CuPd5Ti2 (I4/mmm, tetragonal), (001) plane strained biaxially by -1.2% / DFT-r2SCAN / lowest optical phonon frequency at Γ (imaginary shown as negative) 85.60 cm-1
AlI6Rh (C2, monoclinic) / HSE06+D3 / lowest optical phonon frequency at Γ (imaginary shown as negative) 53.66 cm-1
Cu3Au-type Pt3Sn, (001) plane strained biaxially by +1% / DFT-r2SCAN / lowest optical phonon frequency at Γ (imaginary shown as negative) 79.72 cm-1
GaLiSe2 (P-4m2, tetragonal) / DFT-PBEsol / lowest optical phonon frequency at Γ (imaginary shown as negative) 72.68 cm-1
AlBrS (C2/m, monoclinic) / r²SCAN+D3(BJ) / lowest optical phonon frequency at Γ (imaginary shown as negative) 45.32 cm-1 / isotropic average of the lattice thermal conductivity tensor at 300 K 3.751 W m-1 K-1 / average lattice thermal conductivity of the isotopically pure crystal at 300 K 3.789 W m-1 K-1
MgAg2SiSe4 (I-42m), -1.5% uniaxial strain along [001] / DFT-PBEsol / lowest optical phonon frequency at Γ (imaginary shown as negative) 32.18 cm-1
Ge4Hf3TiZr4 (I-42m, tetragonal), in the Zr4TiNb3Ge4 lattice / DFT-r2SCAN / lowest optical phonon frequency at Γ (imaginary shown as negative) 71.84 cm-1
CSn2 (I-4m2, tetragonal) / DFT-HSE06 / lowest optical phonon frequency at Γ (imaginary shown as negative) 41.50 cm-1
CHfSc2Sn (P4/mmm, tetragonal) / PET-OMAD-S (machine-learned potential) / lowest optical phonon frequency at Γ (imaginary shown as negative) 124.8 cm-1
Nb2Ti2GeSi (P4mm) / BEEF-vdW / lowest optical phonon frequency at Γ (imaginary shown as negative) 105.8 cm-1
SrGe2Se3 (P-3m1) / PET-OMat-S (machine-learned potential) / lowest optical phonon frequency at Γ (imaginary shown as negative) -64.62 cm-1
Cu3Mo (Fm-3m, cubic) / SevenNet-0 (machine-learned potential) / lowest optical phonon frequency at Γ (imaginary shown as negative) 120.6 cm-1
HfTiCu (I4mm) / PET-OMat-S (machine-learned potential) / lowest optical phonon frequency at Γ (imaginary shown as negative) 133.1 cm-1
Ag3Pt (Pm-3m, cubic), +3% [111] uniaxial strain, lateral dimensions fixed / DFT-r2SCAN (remark: doubtful: differences from other cells or methods may come from unequal k-meshes, smearings or other settings) / lowest optical phonon frequency at Γ (imaginary shown as negative) 99.15 cm-1
Pd2Pt3 (P-3m1, trigonal), in the Pt3Au2 lattice / DFT-PBEsol / lowest optical phonon frequency at Γ (imaginary shown as negative) 19.53 cm-1
Pt8Ti (I4/mmm, tetragonal) / SevenNet-0 (machine-learned potential) / lowest optical phonon frequency at Γ (imaginary shown as negative) 44.02 cm-1